Relaxed structures from a DFT study of the reaction C4H11O3Si* + H2 → Si(nBu)(OH)3 + H* at a full inhibitor layer of butyltrihydroxysilane (bound by Si(nBu)(OH)3 → SiC4H11O3* + ½ H2; 5.4 per nm²) on bare Cu(111)

They can include metastable forms and reference structures, such as a clean host or a free molecule. Learned potentials proposed many of the starting structures, and made any amorphous part.

A slab (C32Cu108H88O24Si8), relaxed in r2SCAN+rVV10 with the first 54 atoms held:
260
Lattice="13.0813 0 0 -6.5407 11.3288 0 0 0 30" pbc="T T F"
Cu 2.907 0 6
Cu 7.267 0 6
Cu 11.628 0 6
Cu 0.727 1.259 6
Cu 5.087 1.259 6
Cu 9.448 1.259 6
Cu -1.454 2.518 6
Cu 2.907 2.518 6
Cu 7.267 2.518 6
Cu 0.727 3.776 6
Cu 5.087 3.776 6
Cu 9.448 3.776 6
Cu -1.454 5.035 6
Cu 2.907 5.035 6
Cu 7.267 5.035 6
Cu -3.634 6.294 6
Cu 0.727 6.294 6
Cu 5.087 6.294 6
Cu -1.454 7.553 6
Cu 2.907 7.553 6
Cu 7.267 7.553 6
Cu -3.634 8.811 6
Cu 0.727 8.811 6
Cu 5.087 8.811 6
Cu -5.814 10.07 6
Cu -1.453 10.07 6
Cu 2.907 10.07 6
Cu 1.454 0 8.056
Cu 5.814 0 8.056
Cu 10.174 0 8.056
Cu -0.727 1.259 8.056
Cu 3.634 1.259 8.056
Cu 7.994 1.259 8.056
Cu 1.454 2.518 8.056
Cu 5.814 2.518 8.056
Cu 10.174 2.518 8.056
Cu -0.727 3.776 8.056
Cu 3.634 3.776 8.056
Cu 7.994 3.776 8.056
Cu -2.907 5.035 8.056
Cu 1.454 5.035 8.056
Cu 5.814 5.035 8.056
Cu -0.727 6.294 8.056
Cu 3.634 6.294 8.056
Cu 7.994 6.294 8.056
Cu -2.907 7.553 8.056
Cu 1.454 7.553 8.056
Cu 5.814 7.553 8.056
Cu -5.087 8.811 8.056
Cu -0.727 8.811 8.056
Cu 3.634 8.811 8.056
Cu -2.907 10.07 8.056
Cu 1.454 10.07 8.056
Cu 5.814 10.07 8.056
Cu 10.887 1.224 10.091
Cu 6.542 1.252 10.104
Cu -0.02 2.477 10.102
Cu 4.353 2.531 10.132
Cu 8.698 2.506 10.083
Cu 10.899 3.747 10.07
Cu 2.203 3.756 10.108
Cu 0.008 5.01 10.05
Cu 4.354 5.01 10.118
Cu 8.727 5.034 10.147
Cu -2.189 6.273 10.099
Cu 2.166 6.271 10.128
Cu 6.57 6.277 10.125
Cu -0.024 7.51 10.116
Cu 4.355 7.532 10.063
Cu 8.711 7.529 10.105
Cu -2.171 8.798 10.095
Cu 2.16 8.785 10.111
Cu 6.516 8.776 10.1
Cu 4.331 10.047 10.134
Cu -4.371 10.075 10.071
Cu -0.001 10.051 10.093
Cu -2.206 11.326 10.081
Cu 2.152 11.306 10.136
Cu 6.506 11.327 10.115
Cu 2.171 1.255 10.165
Cu 6.547 3.77 10.171
Cu 0.75 3.696 12.026
Cu -1.428 4.942 12.035
Cu 5.14 6.255 12.039
Cu -3.653 8.834 12.04
Cu 7.24 10.061 12.036
Cu 9.436 1.234 12.08
Cu 5.055 1.274 12.052
Cu 11.644 2.464 12.111
Cu 9.46 3.754 12.081
Cu 2.928 7.504 12.089
Cu 0.692 8.706 12.109
Cu 5.09 8.782 12.128
Cu -1.493 10.088 12.075
Cu 0.7 1.221 12.2
Cu 2.923 2.493 12.247
Cu 7.296 2.479 12.184
Cu 5.128 3.78 12.225
Cu 2.909 5.016 12.164
Cu 7.345 5.056 12.244
Cu 0.7 6.201 12.153
Cu -3.589 6.29 12.202
Cu -1.51 7.563 12.153
Cu 7.297 7.593 12.191
Cu 2.805 10.06 12.168
Cu -3.661 11.294 12.181
Cu 0.674 11.304 12.172
Cu 5.046 11.256 12.19
O 4.188 8.031 13.749
O 10.61 2.401 13.795
O -0.525 5.299 13.783
O -0.59 10.86 13.799
O -2.561 7.004 13.913
O 7.494 2.32 14.117
O 2.689 5.242 14.071
O 7.477 7.993 14.129
O 0.03 8.316 14.079
O 2.351 9.831 14.21
O -3.749 11.043 14.237
O 0.639 1.245 14.28
O 5.37 3.917 14.286
O 4.786 11.218 14.301
O 3.015 2.574 14.405
O 7.849 5.359 14.417
H 4.989 6.97 14.488
H 0.821 7.875 14.541
H 0.704 2.198 14.607
H 10.437 3.804 14.603
H 0.281 4.293 14.633
H 5.401 4.884 14.573
H -3.145 10.311 14.599
H 2.388 10.751 14.649
H 5.463 0.776 14.731
H 3.858 2.163 14.74
H 8.775 5.094 14.68
H 2.348 6.499 14.73
H -2.472 8.365 14.671
H 7.208 9.259 14.736
H 5.612 10.808 14.685
H 8.391 1.42 14.764
Si -1.712 5.881 14.754
Si 10.637 1.254 14.947
Si 3.201 8.6 14.911
Si -0.619 9.629 14.861
O 5.564 6.321 15.001
Si 1.471 0.106 15.136
Si 6.307 2.807 15.083
O 0.857 3.639 15.145
Si 2.476 3.994 15.066
O 10.285 4.664 15.082
Si 7.167 6.723 15.069
O -2.212 9.241 15.115
O 9.082 0.784 15.218
O 2.102 7.401 15.18
O 6.981 10.174 15.19
O 5.234 1.558 15.305
H 0.052 6.8 16.129
H 5.014 9.416 16.324
H -0.759 2.344 16.357
C -0.961 6.463 16.366
H 0.871 10.808 16.396
C 11.333 1.914 16.53
H 4.083 5.048 16.49
C 3.976 9.125 16.51
C 0.222 9.932 16.488
H 7.791 4.006 16.564
H 0.897 9.079 16.641
H 2.899 1.184 16.744
H 10.688 2.78 16.737
C 6.885 3.416 16.738
C 3.149 4.521 16.716
H -1.493 7.352 16.718
H -3.622 7.911 16.679
C 1.923 0.697 16.827
H 3.462 10.05 16.803
C 7.517 7.023 16.865
H 2.455 5.324 17.011
H 1.217 1.49 17.106
H 6.144 4.117 17.14
H 9.495 6.202 17.081
H 6.989 7.959 17.098
H -0.29 4.576 17.196
C -4.106 7.143 17.291
H 7.876 1.596 17.378
H 7.002 6.242 17.436
H 4.491 7.236 17.44
C -0.843 5.463 17.522
H 12.016 0.159 17.61
H 4.056 2.785 17.644
C 3.926 8.143 17.684
C -0.648 10.07 17.739
H -3.826 10.208 17.698
H -1.233 10.997 17.691
C 11.35 1.016 17.766
C 7.193 2.347 17.792
H -1.832 5.106 17.833
H -1.378 9.254 17.792
H 10.352 0.593 17.938
C 3.365 3.595 17.909
H 2.894 7.816 17.861
C -4.564 10.981 17.945
H -5.529 10.464 18.025
H 6.276 1.81 18.066
H 2.426 3.109 18.193
H 0.841 6.484 18.378
H 8.739 3.492 18.721
C -0.127 6.091 18.717
H -0.318 2.243 18.81
H 4.849 4.85 18.821
C -3.925 7.503 18.764
H 5.504 9.13 18.757
H -2.886 7.811 18.933
H 0.947 10.874 18.922
C 11.791 1.777 19.011
C 7.824 2.972 19.031
H -4.542 8.379 18.981
C 4.484 8.775 18.955
H 0.8 9.131 19.008
C 0.217 10.061 18.994
C 3.918 4.349 19.113
H -0.698 6.962 19.059
H 3.321 0.754 19.202
H 11.097 2.608 19.183
H 3.897 9.672 19.186
C 2.33 0.292 19.285
H 7.155 3.749 19.416
H 3.221 5.152 19.379
H 1.633 1.118 19.47
H 0.707 4.28 19.568
H 9.451 5.519 19.589
H 7.771 6.057 19.61
C 8.804 6.388 19.736
H 8.828 1.204 19.78
C 0.091 5.129 19.876
H 5.123 6.969 19.97
H 12.556 0.063 20.09
C 8.148 1.981 20.137
H 4.875 2.658 20.077
H -0.859 4.729 20.241
C 4.492 7.842 20.155
C 11.883 0.906 20.255
C 4.17 3.458 20.321
C -0.576 10.186 20.285
H -1.188 11.092 20.288
H 3.485 7.479 20.377
H -1.251 9.335 20.411
H -3.489 9.878 20.358
H 10.907 0.497 20.525
H 7.245 1.486 20.503
C -4.233 10.666 20.469
H -5.21 10.185 20.572
H 3.244 2.988 20.662
H 0.593 5.617 20.714
H 8.918 6.718 20.771
H 8.627 2.474 20.986
H 4.871 8.344 21.048
H -0.825 1.47 21.113
H 4.586 4.024 21.157
H 0.079 10.222 21.158
H -4.023 11.193 21.403

A slab (C32Cu108H90O24Si8), relaxed in r2SCAN+rVV10 with the first 54 atoms held:
262
Lattice="13.0813 0 0 -6.5407 11.3288 0 0 0 30" pbc="T T F"
Cu 2.907 0 6
Cu 7.267 0 6
Cu 11.628 0 6
Cu 0.727 1.259 6
Cu 5.087 1.259 6
Cu 9.448 1.259 6
Cu -1.454 2.518 6
Cu 2.907 2.518 6
Cu 7.267 2.518 6
Cu 0.727 3.776 6
Cu 5.087 3.776 6
Cu 9.448 3.776 6
Cu -1.454 5.035 6
Cu 2.907 5.035 6
Cu 7.267 5.035 6
Cu -3.634 6.294 6
Cu 0.727 6.294 6
Cu 5.087 6.294 6
Cu -1.454 7.553 6
Cu 2.907 7.553 6
Cu 7.267 7.553 6
Cu -3.634 8.811 6
Cu 0.727 8.811 6
Cu 5.087 8.811 6
Cu -5.814 10.07 6
Cu -1.453 10.07 6
Cu 2.907 10.07 6
Cu 1.454 0 8.056
Cu 5.814 0 8.056
Cu 10.174 0 8.056
Cu -0.727 1.259 8.056
Cu 3.634 1.259 8.056
Cu 7.994 1.259 8.056
Cu 1.454 2.518 8.056
Cu 5.814 2.518 8.056
Cu 10.174 2.518 8.056
Cu -0.727 3.776 8.056
Cu 3.634 3.776 8.056
Cu 7.994 3.776 8.056
Cu -2.907 5.035 8.056
Cu 1.454 5.035 8.056
Cu 5.814 5.035 8.056
Cu -0.727 6.294 8.056
Cu 3.634 6.294 8.056
Cu 7.994 6.294 8.056
Cu -2.907 7.553 8.056
Cu 1.454 7.553 8.056
Cu 5.814 7.553 8.056
Cu -5.087 8.811 8.056
Cu -0.727 8.811 8.056
Cu 3.634 8.811 8.056
Cu -2.907 10.07 8.056
Cu 1.454 10.07 8.056
Cu 5.814 10.07 8.056
Cu 4.338 0.004 10.075
Cu 13.046 0 10.114
Cu 10.893 1.225 10.102
Cu 6.547 1.254 10.114
Cu -0.027 2.477 10.115
Cu 4.353 2.535 10.135
Cu 8.694 2.502 10.08
Cu 10.908 3.742 10.075
Cu 2.197 3.757 10.11
Cu 0.01 5.011 10.056
Cu 4.354 5.012 10.119
Cu 8.726 5.037 10.123
Cu -2.187 6.269 10.096
Cu 2.163 6.274 10.13
Cu 6.563 6.275 10.122
Cu -0.024 7.51 10.116
Cu 4.352 7.535 10.068
Cu 8.712 7.53 10.094
Cu -2.174 8.8 10.093
Cu 2.161 8.784 10.116
Cu 6.509 8.779 10.094
Cu -0.002 10.049 10.091
Cu 4.334 10.048 10.145
Cu -4.372 10.074 10.067
Cu 2.149 11.291 10.121
Cu 2.168 1.261 10.158
Cu 6.55 3.766 10.18
Cu 0.744 3.692 12.034
Cu 9.461 3.741 12.048
Cu -1.429 4.935 12.043
Cu -3.658 8.832 12.042
Cu 7.234 10.063 12.028
Cu 9.422 1.215 12.053
Cu 5.067 1.288 12.056
Cu 5.129 6.269 12.05
Cu 2.93 7.511 12.1
Cu -1.509 7.568 12.144
Cu 0.695 8.708 12.111
Cu 5.081 8.78 12.149
Cu -1.487 10.089 12.065
Cu -3.652 11.299 12.148
Cu 0.698 1.22 12.197
Cu 2.928 2.502 12.245
Cu 7.314 2.477 12.231
Cu 11.594 2.454 12.164
Cu 5.135 3.796 12.234
Cu 2.91 5.022 12.154
Cu 7.347 5.055 12.22
Cu 0.697 6.203 12.168
Cu -3.584 6.284 12.174
Cu 7.286 7.594 12.155
Cu 2.809 10.055 12.178
Cu 0.683 11.304 12.172
Cu 5.041 11.257 12.214
O -0.497 5.359 13.782
O 4.291 8.027 13.823
O -0.583 10.888 13.783
O -2.561 7.026 13.884
O 11.015 2.452 14.019
O 2.673 5.266 14.05
O 7.596 8.009 14.059
O 0.07 8.364 14.08
O 7.57 2.404 14.184
O 2.418 9.867 14.231
O -3.68 11.044 14.169
O 0.707 1.219 14.268
O 5.409 3.998 14.293
O 7.941 5.347 14.253
O 4.872 11.147 14.325
O 3.036 2.61 14.403
H 8.839 4.996 14.542
H 0.866 7.918 14.542
H -3.075 10.316 14.542
H 0.713 2.178 14.591
H 10.599 3.753 14.638
H 0.257 4.283 14.61
H 5.5 4.94 14.615
H 5.498 0.822 14.677
H 3.891 2.213 14.732
Si -1.717 5.905 14.734
H 2.357 6.535 14.708
H 5.21 7.034 14.675
H -2.445 8.389 14.661
H 7.327 9.276 14.743
H 5.708 10.739 14.684
H 2.499 10.78 14.657
H 8.578 1.516 14.83
Si 3.259 8.617 14.929
Si -0.594 9.667 14.858
Si 10.855 1.217 15.044
Si 2.451 4.019 15.046
O 10.314 4.655 15.024
Si 7.411 6.728 15.018
Si 1.577 0.109 15.119
Si 6.33 2.863 15.095
O 0.842 3.621 15.098
O -2.184 9.258 15.111
O 9.255 0.867 15.247
O 5.256 1.607 15.243
O 5.794 6.407 15.191
O 2.122 7.438 15.156
O 7.108 10.16 15.233
H -0.127 7.045 16.185
C -1.075 6.532 16.373
H 0.797 10.942 16.422
H 4.046 5.037 16.532
H -3.974 7.545 16.548
H 5.027 9.314 16.478
C 0.22 10.013 16.492
H -0.345 1.449 16.592
C 3.95 9.136 16.572
H 0.964 9.218 16.638
H 3.23 0.852 16.706
C 11.663 1.628 16.668
H -1.497 2.721 16.724
H 7.596 4.126 16.744
C 3.054 4.602 16.7
C 8.242 6.883 16.672
H -1.761 7.303 16.739
C 2.146 0.697 16.778
C 6.702 3.502 16.798
H 3.505 10.117 16.782
H 2.408 5.477 16.868
H 8.66 5.904 16.935
H 1.725 1.691 16.955
H 5.887 4.183 17.076
H -0.225 4.682 17.144
H 9.684 3.698 17.195
C -0.841 5.517 17.496
H 4.2 7.26 17.627
H 7.723 1.802 17.676
H 6.358 6.938 17.741
H 7.195 8.471 17.677
H -1.359 9.18 17.724
C -0.687 10.044 17.726
H -1.335 10.929 17.694
H 9.526 3.37 17.844
H -1.794 5.079 17.808
C 7.35 7.395 17.811
H 2.61 7.959 17.809
C 3.677 8.212 17.764
H -4.252 10.138 17.823
H 5.992 1.809 17.949
C 6.874 2.46 17.907
H 3.721 2.892 17.857
C 11.152 1.021 17.973
H 10.056 1.055 18.016
C 3.06 3.759 17.97
H -5.791 10.943 18.035
C -4.711 11.123 17.973
H 4.881 11.292 18.018
H 2.058 3.356 18.157
H 0.833 6.515 18.395
C -0.163 6.168 18.699
H -3.083 6.709 18.768
H 4.481 5.009 18.978
H -0.72 7.071 18.978
H -3.429 8.416 19.014
H 5.149 9.143 19.024
H 0.802 9.177 18.999
C 0.126 10.041 19.016
H 0.77 10.927 19.034
H -0.253 1.732 19.103
C 4.092 8.854 19.084
H 3.405 0.537 19.229
C 11.735 1.73 19.191
H 11.434 2.783 19.171
H 7.981 3.74 19.235
C 3.494 4.574 19.181
C 7.913 7.117 19.208
H 3.53 9.788 19.207
C 2.319 0.396 19.285
C 7.085 3.111 19.272
H 2.815 5.426 19.293
H 1.899 1.402 19.389
C -3.68 7.409 19.355
H 6.251 3.794 19.466
H 7.736 6.065 19.456
H 0.469 4.319 19.642
C -0.05 5.245 19.903
H 7.343 7.702 19.939
H 4.485 7.063 20.245
H 8.048 1.436 20.255
H -1.041 4.971 20.276
C 3.874 7.967 20.3
H -1.321 9.065 20.3
C -0.733 9.986 20.27
H -1.438 10.821 20.307
C 7.205 2.113 20.412
H 4.197 2.908 20.381
H -3.36 7.32 20.396
H 2.828 7.655 20.376
C 11.327 1.094 20.512
H 6.305 1.499 20.495
C 3.534 3.772 20.473
H -4.112 9.915 20.482
C -4.583 10.898 20.51
H 11.637 0.047 20.556
H 10.242 1.118 20.641
H -5.664 10.748 20.569
H 2.541 3.397 20.732
H 0.497 5.715 20.723
H 4.132 8.49 21.223
H -0.126 10.026 21.176
H 3.888 4.378 21.31
H 2.275 0.063 21.431
H 11.774 1.612 21.363
H 7.356 2.615 21.37

A slab (C32Cu108H90O24Si8), relaxed in r2SCAN+rVV10 with the first 54 atoms held:
262
Lattice="13.0813 0 0 -6.5407 11.3288 0 0 0 30" pbc="T T F"
Cu 2.907 0 6
Cu 7.267 0 6
Cu 11.628 0 6
Cu 0.727 1.259 6
Cu 5.087 1.259 6
Cu 9.448 1.259 6
Cu -1.454 2.518 6
Cu 2.907 2.518 6
Cu 7.267 2.518 6
Cu 0.727 3.776 6
Cu 5.087 3.776 6
Cu 9.448 3.776 6
Cu -1.454 5.035 6
Cu 2.907 5.035 6
Cu 7.267 5.035 6
Cu -3.634 6.294 6
Cu 0.727 6.294 6
Cu 5.087 6.294 6
Cu -1.454 7.553 6
Cu 2.907 7.553 6
Cu 7.267 7.553 6
Cu -3.634 8.811 6
Cu 0.727 8.811 6
Cu 5.087 8.811 6
Cu -5.814 10.07 6
Cu -1.453 10.07 6
Cu 2.907 10.07 6
Cu 1.454 0 8.056
Cu 5.814 0 8.056
Cu 10.174 0 8.056
Cu -0.727 1.259 8.056
Cu 3.634 1.259 8.056
Cu 7.994 1.259 8.056
Cu 1.454 2.518 8.056
Cu 5.814 2.518 8.056
Cu 10.174 2.518 8.056
Cu -0.727 3.776 8.056
Cu 3.634 3.776 8.056
Cu 7.994 3.776 8.056
Cu -2.907 5.035 8.056
Cu 1.454 5.035 8.056
Cu 5.814 5.035 8.056
Cu -0.727 6.294 8.056
Cu 3.634 6.294 8.056
Cu 7.994 6.294 8.056
Cu -2.907 7.553 8.056
Cu 1.454 7.553 8.056
Cu 5.814 7.553 8.056
Cu -5.087 8.811 8.056
Cu -0.727 8.811 8.056
Cu 3.634 8.811 8.056
Cu -2.907 10.07 8.056
Cu 1.454 10.07 8.056
Cu 5.814 10.07 8.056
Cu 4.338 0.002 10.074
Cu 10.891 1.226 10.097
Cu 6.547 1.256 10.112
Cu -0.027 2.478 10.111
Cu 4.352 2.533 10.131
Cu 8.695 2.506 10.084
Cu 10.901 3.742 10.074
Cu 2.198 3.758 10.111
Cu 0.008 5.011 10.053
Cu 4.353 5.01 10.117
Cu 8.726 5.038 10.142
Cu -2.191 6.272 10.096
Cu 2.164 6.275 10.133
Cu 6.57 6.276 10.125
Cu -0.024 7.51 10.117
Cu 4.355 7.531 10.065
Cu 8.711 7.53 10.103
Cu -2.171 8.8 10.091
Cu 2.162 8.785 10.116
Cu 6.515 8.775 10.098
Cu 4.333 10.049 10.137
Cu -4.372 10.075 10.065
Cu 0 10.05 10.091
Cu 2.151 11.295 10.124
Cu 6.506 11.327 10.113
Cu 2.168 1.26 10.156
Cu 6.55 3.768 10.178
Cu 0.742 3.695 12.031
Cu -1.439 4.938 12.031
Cu 5.142 6.257 12.04
Cu -3.654 8.834 12.037
Cu 7.241 10.061 12.03
Cu 9.425 1.224 12.057
Cu 5.063 1.281 12.051
Cu 11.601 2.459 12.149
Cu 9.457 3.749 12.072
Cu 2.933 7.511 12.099
Cu -1.513 7.567 12.145
Cu 0.695 8.706 12.111
Cu 5.094 8.784 12.128
Cu -1.485 10.086 12.064
Cu -3.652 11.298 12.147
Cu 0.697 1.221 12.191
Cu 2.922 2.5 12.243
Cu 7.314 2.48 12.227
Cu 5.133 3.781 12.218
Cu 2.911 5.022 12.16
Cu 7.349 5.055 12.249
Cu 0.697 6.202 12.165
Cu -3.59 6.287 12.203
Cu 7.298 7.59 12.189
Cu 2.806 10.063 12.181
Cu 0.683 11.306 12.17
Cu 5.041 11.26 12.2
O -0.505 5.34 13.753
O 4.208 8.069 13.764
O -0.574 10.874 13.777
O -2.545 7.029 13.904
O 10.913 2.46 13.973
O 2.664 5.266 14.06
O 7.511 7.984 14.119
O 0.067 8.347 14.084
O 7.547 2.372 14.177
O -3.697 11.036 14.166
O 0.694 1.223 14.257
O 5.379 3.934 14.252
O 2.377 9.888 14.252
O 4.845 11.176 14.299
O 3.012 2.603 14.405
O 7.869 5.349 14.443
H 5.406 4.898 14.548
H 5.013 6.994 14.495
H -3.085 10.313 14.542
H 0.706 2.181 14.583
H 0.245 4.277 14.595
H 0.86 7.911 14.551
H 5.474 0.79 14.668
H 3.866 2.2 14.73
H 10.557 3.789 14.653
H 8.797 5.077 14.697
Si -1.688 5.908 14.741
H 2.364 6.544 14.735
H -2.444 8.383 14.66
H 7.282 9.259 14.747
H 2.459 10.803 14.682
H 5.683 10.77 14.658
H 8.537 1.505 14.834
Si 3.233 8.644 14.93
Si -0.591 9.658 14.857
Si 10.81 1.237 15.022
Si 2.434 4.014 15.05
O 5.584 6.33 14.991
Si 1.555 0.105 15.109
Si 6.303 2.83 15.084
O 0.823 3.621 15.097
O 10.328 4.682 15.074
Si 7.19 6.724 15.069
O -2.184 9.262 15.101
O 5.232 1.569 15.241
O 2.13 7.443 15.189
O 7.07 10.17 15.205
O 9.222 0.866 15.266
H 0.091 6.829 16.115
C -0.926 6.5 16.345
H 5.031 9.479 16.352
H 0.812 10.908 16.431
H -0.369 1.55 16.53
C 4.004 9.147 16.539
C 0.219 9.989 16.495
C 11.633 1.677 16.627
H 4.026 5.01 16.551
H 0.946 9.179 16.643
H 3.196 0.904 16.676
H -1.578 2.764 16.693
C 3.03 4.583 16.711
H -1.458 7.395 16.68
H -3.629 7.991 16.712
C 2.126 0.685 16.77
C 6.665 3.458 16.793
H 7.555 4.09 16.752
H 2.392 5.465 16.878
C 7.532 7.048 16.863
H 3.461 10.046 16.862
H 1.653 1.649 16.983
H -3.55 6.271 17.049
H 5.84 4.126 17.073
H 6.992 7.979 17.091
H 9.648 3.726 17.235
H -0.28 4.62 17.217
C -4.095 7.189 17.294
H 7.025 6.264 17.438
H 4.579 7.243 17.401
C -0.835 5.517 17.516
H 7.688 1.754 17.657
C 4.005 8.131 17.687
H -1.381 9.188 17.727
C -0.687 10.035 17.729
H -1.315 10.934 17.702
H -1.831 5.174 17.811
H -4.11 10.126 17.776
C 11.174 1.039 17.936
H 5.956 1.748 17.921
C 6.835 2.404 17.892
H 3.674 2.864 17.865
H 9.482 3.344 17.851
H 2.985 7.779 17.884
H 10.078 1.035 18.004
C 3.019 3.735 17.978
H -5.705 10.805 18.028
C -4.642 11.067 17.952
H 4.941 11.32 17.965
H 2.013 3.338 18.156
H 0.863 6.47 18.424
C -0.147 6.156 18.72
H 5.578 9.159 18.728
C -3.926 7.488 18.783
H -0.235 1.835 19.013
H 4.444 4.968 18.994
H -0.678 7.078 18.985
H -2.898 7.82 18.968
H -4.573 8.331 19.044
C 4.59 8.739 18.96
H 0.797 9.136 18.985
C 0.133 10.009 19.015
H 0.788 10.886 19.036
C 11.76 1.759 19.146
H 3.43 0.609 19.18
H 11.391 2.79 19.162
H 7.913 3.701 19.217
C 3.456 4.539 19.195
C 2.365 0.358 19.265
C 7.038 3.047 19.26
H 2.783 5.395 19.313
H 3.966 9.589 19.261
H 1.851 1.314 19.403
H 6.187 3.706 19.466
H 9.486 5.459 19.472
H 7.804 5.981 19.576
H 0.438 4.307 19.691
C 8.838 6.312 19.694
C -0.074 5.242 19.934
H 5.385 6.934 19.86
C 4.72 7.763 20.118
H 8.07 1.408 20.233
H -1.075 4.983 20.289
H -1.309 9.037 20.309
C -0.719 9.957 20.274
H -1.421 10.793 20.314
C 7.202 2.053 20.397
H 4.153 2.863 20.383
H 3.751 7.337 20.39
H -3.807 9.897 20.44
H 11.854 0.054 20.481
C 11.451 1.07 20.466
H 6.327 1.406 20.488
C 3.492 3.728 20.481
C -4.406 10.808 20.485
H 10.373 0.996 20.63
H -5.457 10.512 20.56
H 2.498 3.354 20.739
H 8.979 6.575 20.744
H 0.463 5.711 20.761
H 5.13 8.253 21.004
H -0.106 9.993 21.177
H 11.88 1.611 21.313
H 3.85 4.327 21.322
H 2.398 0.004 21.406
H 7.342 2.561 21.354
